DFT results

With AM05, we obtain for a Cu-on-Mg substitution (6-fold site) in majindeite (Mo3Mg2O8) (1 in 4) (remark: doubtful: it includes the strain energy of another functional's geometry) a substitution energy E_sub of 4.97 eV.
Calculations on a Nb-on-vanadium substitution in ordered TiVGe0.5Si0.5 (P4mm) (1 in 8) with DFT (PBEsol) yield a substitution energy E_sub of 0.33 eV.
Calculations on an I-on-Te substitution (4-fold site) in Sc3Te4 (Pbam) (1 in 16) with PET-OMat-S (machine-learned potential) yield a substitution energy E_sub of 0.24 eV.
With SevenNet-l3i5+D3(BJ) (machine-learned potential), we obtain for a Pb-on-Al substitution in AlK3O3 (C2/m) (1 in 4) a substitution energy E_sub of 5.94 eV.
Calculations on Cr substituting for B in AgBC4N4 (P-43m) (1 in 4) with MS0 (remark: doubtful: it includes the strain energy of another functional's geometry) yield a substitution energy E_sub of 3.48 eV.
With PET-OMat-S+D3(BJ) (machine-learned potential), we obtain for a Sr-on-La substitution in rhombohedral perovskite GaLaO3 (1 in 8) a substitution energy E_sub of 2.56 eV.
Calculations on a Cd-on-Au substitution in AgAuMg2 (Fm-3m) (1 in 16) with SCAN+rVV10 (remark: doubtful: it includes the strain energy of another functional's geometry) yield a substitution energy E_sub of 1.39 eV.
Calculations on a N-on-O substitution (5-fold site) in MgBaNa2P2O8 (P-3) (1 in 24) with SevenNet-l3i5+D3(BJ) (machine-learned potential) yield a substitution energy E_sub of 5.24 eV.
With DFT (r2SCAN), we obtain for a Cu-on-Ru substitution in Ru2EuP2 (I4/mmm) (1 in 10) (remark: doubtful: it relaxed to a cell whose proportions differ from the given one's by over 8%) a substitution energy E_sub of 1.65 eV.
With WC, we obtain for Lu substituting for Sc (8-fold site) in Sc5Ge3 (P63/mcm) (1 in 20) (remark: doubtful: it includes the strain energy of another functional's geometry) a substitution energy E_sub of 0.33 eV.
With DFT (r2SCAN), we obtain for a Ge-on-Si substitution (9-fold site) in Pd6LaSi4 (P-6m2) (1 in 12) a substitution energy E_sub of 0.48 eV.
Calculations on a Pb-on-Ti substitution in 1T-TiSe2 (1 in 9) with mBEEF (remark: doubtful: it includes the strain energy of another functional's geometry) yield a substitution energy E_sub of 4.07 eV.
With DFT (r2SCAN), we obtain for a P-on-O substitution (3-fold site) in a sheet of PdSeO3 (1 in 18) a substitution energy E_sub of 0.63 eV.
Calculations on a Pb-on-Sb substitution in Zn3Rh4Sb (I4/mmm) (1 in 4) with MS1 (remark: doubtful: it includes the strain energy of another functional's geometry) yield a substitution energy E_sub of 1.41 eV.
With PET-MAD-S 1.6 (machine-learned potential), we obtain for F substituting for Cl (site 2 of 2) in Na2AgPbCl6 (R3) (1 in 24) a substitution energy E_sub of -1.61 eV.
With hybrid DFT (HSE06), we obtain for a Hg-on-Al substitution in AlRu4Nb2Ti (R-3m) (1 in 4) a substitution energy E_sub of 2.62 eV.
With DFT (r2SCAN), we obtain for Hf substituting for Ti in Ti2PS2 (R-3m) (1 in 14) (remark: doubtful: it includes the strain energy of another functional's geometry) a substitution energy E_sub of -0.51 eV.
With DFT (r2SCAN), we obtain for a Te-on-P substitution (site 4 of 6) in Ga7P6As (Cm) (1 in 12) (remark: doubtful) a substitution energy E_sub of 1.70 eV.
With SevenNet-l3i5 (machine-learned potential), we obtain for a Ca-on-Sr substitution in InPd4Sr2As3 (C222) (1 in 6) a substitution energy E_sub of 0.12 eV.
With AM05, we obtain for Lu substituting for La in La2Fe2Al2C (C2/m) (1 in 8) (remark: doubtful: it includes the strain energy of another functional's geometry) a substitution energy E_sub of -0.14 eV.
Calculations on a Te-on-S substitution in beta-GaS (1 in 16) with r²SCAN+D3(BJ) yield a substitution energy E_sub of 1.22 eV.
Calculations on a Pt-on-Ag substitution in Ag2Rh2La3Ge4 (Immm) (1 in 6) with rVV10 (remark: doubtful: it includes the strain energy of another functional's geometry) yield a substitution energy E_sub of -1.58 eV.
With PET-MAD-S 1.6 (machine-learned potential), we obtain for Ca substituting for La in SrLaCu2Sb2 (P-3m1) (1 in 4) a substitution energy E_sub of 0.33 eV.
Calculations on a Pd-on-Pt substitution in Cu9NiPt2 (P-3m1) (1 in 6) with vdW-DF3-opt1 (remark: doubtful: it includes the strain energy of another functional's geometry) yield a substitution energy E_sub of 0.13 eV.